Computed values

Q: What does PBEsol ΔSCF on r²SCAN geometries give for $\mathrm{V_{O}}$-$\mathrm{V_{O}}$ in beta-gallia in C2/m (charge +2, on the O site with 3 Ga at 1.84 to 1.94 Å, atom: Ga with 2 O at 1.86 Å and 1 Ga at 2.50 Å, 1.4 Å from the defect) (remark: such values missed their lab check, which had only other elements)?
A: The core-level Ga 2p binding-energy shift (relative to the same site in the perfect crystal) is 0.93 eV and the core-level Ga 2p binding-energy shift (relative to the mean over Ga's sites in the perfect crystal) is 1.00 eV.

Q: What does r2SCAN meta-GGA give for an O atom (bonded to 1 In, 1 Ga and 1 Zn; 3.07 Å from the defect) at an O vacancy (charge +2; the missing O was bonded to 1 In and 2 Ga; nearest metals Ga at 2.3 Å, In at 2.5 Å, Ga at 2.6 Å, In at 3.1 Å and In at 3.6 Å) in a-In–Ga–Zn–O with cation ratio In:Ga:Zn = 2:1:1 (remark: such values missed their lab check; a learned potential made the glass)?
A: The quadrupole coupling C_Q of ¹⁷O is 5.38 MHz and the field-gradient asymmetry η is 0.34.

Q: What does r²SCAN molecular dynamics give for one impact of a neutral 5 eV H atom on MoS$_{2}$ monolayer (incident along the normal, aimed at a point 0.1 Å from the highest Mo atom, on a line that passes 1.77 Å from S at the top and 1.80 Å from S at the top, slab at 0 K, depths below the host's highest atom, negative above it) (remark: one trajectory, not a mean)?
A: The gain in potential energy (at 65.2 fs) is 0.17 eV.

Task: estimate the transition-state theory on optB88-vdW//r²SCAN+rVV10 result for the reaction [C4H9O3P]H* + Hf(MeCp)2Me(OMe) → [C4H9O3P]Hf(MeCp)2(OMe)* + CH4 (Hf(MeCp)2Me(OMe) = methoxo(methyl)bis(methylcyclopentadienyl)hafnium) at a full inhibitor layer of butylphosphonic acid (bound by BuPO3H2 → PC4H10O3* + ½ H2; 5.4 per nm²) on bare Cu(111) (1.48 nm² cell, gas at 10 Pa) (remark: not checked against measurements; from a constrained structure, not a true saddle; the final products' energy is unknown; with estimated vibrations).
Answer: log10 of the net rate per site in s⁻¹, ignoring competing reactions (150 °C) -52.4, log10 of the net rate per site in s⁻¹, ignoring competing reactions (250 °C) -42.8 and log10 of the net rate per site in s⁻¹, ignoring competing reactions (350 °C) -36.3

Q: What does ωB97M(2)//PBE0-D3(BJ) give for the gas-phase reaction Co(OAc)3 → Co(OAc)2 + OAc (remark: not checked against measurements; the functionals disagree widely)?
A: The bond dissociation enthalpy at 298 K is 288.3 kJ/mol.

Task: estimate the HSE06 ΔSCF on r²SCAN+rVV10 geometries result for a surface N atom (bonded to 2 Si, and to Hf of the adsorbate; 0.4 Å below the adsorbate-free surface's top heavy atom; one of 3 alike) beside the adsorbed product of the step HfCl4 → HfCl3* + Cl* on adsorbate-free β-Si$_{3}$N$_{4}$(0001) (coverage = 0.67/nm2) (remark: its lab check passed, but had no case like this; the surface is metastable, as it has a lower form; the product may have lower forms).
Answer: core-level N 1s binding energy (from the vacuum level of the adsorbate-free surface, calibrated to one measured line) 402.81 eV and core-level N 1s binding-energy shift (relative to the substrate's own line) 0.15 eV

Task: estimate the CCSD(T)//PBE0-D3(BJ) result for the gas-phase reaction BiCl3 → BiCl2 + Cl (remark: not checked against measurements).
Answer: bond dissociation enthalpy at 298 K 291.1 kJ/mol

Q: What does optB86b-vdW on r²SCAN geometries give for W on Si's site in Ti5Si3 in P63/mcm (rich limits set by the pure elements or spontaneous vacancies, ignoring other compounds) (remark: not checked against measurements)?
A: The solution energy (Ti-rich, W from bulk W) is 1.19 eV and the solution energy (Si-rich, W from bulk W) is 3.25 eV.

Q: What does transition-state theory with Eckart tunneling on ωB97M-V//ωB97X-D3(BJ) give for the bimolecular gas-phase abstraction step CH$_{3}$ + SiH$_{2}$Cl$_{2}$ → CH$_{4}$ + SiHCl$_{2}$?
A: The log10 of the reaction probability per collision (100 °C, high-pressure limit) is -6.8, the log10 of the reaction probability per collision (200 °C, high-pressure limit) is -6.1, the log10 of the reaction probability per collision (300 °C, high-pressure limit) is -5.6 and the log10 of the reaction probability per collision (400 °C, high-pressure limit) is -5.2.

Task: estimate the HSE06 hybrid DFT result for $\mathrm{Zr_{Hf}}$ in baddeleyite-type hafnium dioxide (net spin moment: 0 μB for charge 0, 1 μB for charge -1).
Answer: transition level above valence band (0/-1) 5.60 eV and transition level below conduction band (0/-1) 0.12 eV

Task: estimate the PBEsol on HSE06 geometries result for a Si dangling bond (backed by three O) (charge +1; 4.0 Å into the amorphous SiO2 from the interface; nearest its centre are Si at 0.0 Å, O at 1.6 Å and O at 1.6 Å) in a stack of SiO$_{2}$ on the (110) surface of Si$_{0.75}$Ge$_{0.25}$ constrained in plane to the silicon lattice (remark: atoms' shifts narrowly missed their lab check; one small model of the interface; atoms move off their sites).
Answer: initial-state O 1s binding-energy shift caused by the defect (one atom 3.3 Å from the defect's centre, the lower in value of 2 sorts there) 0.69 eV, initial-state O 1s binding-energy shift caused by the defect (one atom 3.3 Å from the defect's centre, the higher in value of 2 sorts there) 0.98 eV, initial-state O 1s binding-energy shift caused by the defect (one atom 3.6 Å from the defect's centre) 0.78 eV, initial-state O 1s binding-energy shift caused by the defect (one atom 3.7 Å from the defect's centre) 0.33 eV and initial-state O 1s binding-energy shift caused by the defect (one atom 3.8 Å from the defect's centre) 0.52 eV

Task: estimate the B2GP-PLYP-D3(BJ)//ωB97X-D3(BJ) result for gaseous BCl2(NHtBu) (name: (tert-butylamino)dichloroborane) (remark: not checked against measurements).
Answer: adiabatic ionization energy 9.32 eV